{"formula": "orthorhombic ordered Sn0.6Si0.4", "sg": "Imm2, No. 44", "case": "under uniaxial strain of +1% in the [010] direction, other dimensions fixed", "xc": "SevenNet-l3i5 (machine-learned potential)", "lowest optical phonon frequency at Γ (imaginary shown as negative) [1/cm]": 34.57}
{"formula": "cubic Lu3AlC", "sg": "Pm-3m, No. 221", "case": "cell parameters taken from Y3AlC", "xc": "GGA-PBEsol", "lowest optical phonon frequency at Γ (imaginary shown as negative) [1/cm]": 78.69}
{"formula": "PdAu3", "sg": "I4/mmm", "xc": "MACE-MPA-0 (machine-learned potential)", "lowest optical phonon frequency at Γ (imaginary shown as negative) [1/cm]": 83.87}
{"formula": "cubic K2SrOsO6", "sg": "Fm-3m, No. 225", "xc": "GGA-PBEsol", "lowest optical phonon frequency at Γ (imaginary shown as negative) [1/cm]": -65.08, "optical birefringence (extraordinary minus ordinary)": 0.000}
{"formula": "tetragonal BSi2P", "sg": "I-42d, No. 122", "xc": "r²SCAN", "lowest optical phonon frequency at Γ (imaginary shown as negative) [1/cm]": 217.0}
{"formula": "monoclinic ordered Sn0.1Si0.3Ge0.6", "sg": "Cm, No. 8", "case": "P = 8 GPa", "xc": "r²SCAN", "lowest optical phonon frequency at Γ (imaginary shown as negative) [1/cm]": 61.90}
{"formula": "cubic Rh3Ir", "sg": "Pm-3m, No. 221", "xc": "PET-OMat-S (machine-learned potential)", "lowest optical phonon frequency at Γ (imaginary shown as negative) [1/cm]": 147.2}
{"formula": "tetragonal Na2LiGaI4", "sg": "I4/mmm, No. 139", "xc": "HSE06", "lowest optical phonon frequency at Γ (imaginary shown as negative) [1/cm]": -98.84}
{"formula": "rhombohedral HgHfCl6", "sg": "R-3, No. 148", "xc": "r²SCAN", "lowest optical phonon frequency at Γ (imaginary shown as negative) [1/cm]": 41.62, "average high-frequency dielectric constant": 4.094, "orientationally averaged refractive index in the long-wavelength limit": 2.023, "optical birefringence (extraordinary minus ordinary)": 0.060}
{"formula": "rhombohedral ZrOHI", "sg": "R-3m, No. 166", "case": "P = 4 GPa", "xc": "HSE06+D3(BJ)", "lowest optical phonon frequency at Γ (imaginary shown as negative) [1/cm]": 69.61}
{"formula": "CaAg2", "sg": "Imma", "xc": "GGA-PBEsol", "lowest optical phonon frequency at Γ (imaginary shown as negative) [1/cm]": 56.93}
{"formula": "B3PAsSb", "sg": "P3m1", "case": "-0.75% biaxial strain in the (0001) plane", "xc": "r²SCAN", "lowest optical phonon frequency at Γ (imaginary shown as negative) [1/cm]": 107.7, "Tr(κ_L)/3 at room temperature [W/mK]": 199.8, "phonon thermal conductivity κ_ph in the plane normal to c at room temperature [W/mK]": 245.1, "κ_ph ∥ c at room temperature [W/mK]": 109.4, "average lattice thermal conductivity of the isotopically pure crystal at room temperature [W/mK]": 235.5}